At the transition-state theory on optB88-vdW//r2SCAN+rVV10 (no better than guessing on published processes) level, the initial uptake of bis(ethylbenzene)molybdenum after the inhibitor acetylacetone (enol) (100 Pa; a full layer wherever it stays) on clean Mo(110) vs. a-Si3N4 bearing 4.3 NH2/nm² and 4.3 NH/nm² (precursor at 10 Pa) (remark: r2SCAN+rVV10 missed its lab check on sticking probabilities; first steps on ideal surfaces, not a film's selectivity; one patch of a glass that a learned potential made; the slab has a lower form; this approach missed its lab check on selectivity; uptake on Mo(110) is rough; uptake on Si3N4 is rough) shows a log10 of the relative uptake rate on Mo(110) versus Si3N4 at 150 °C of -2.5, a log10 of the relative uptake rate on Mo(110) versus Si3N4 at 250 °C of -1.2 and a log10 of the relative uptake rate on Mo(110) versus Si3N4 at 350 °C of -0.3.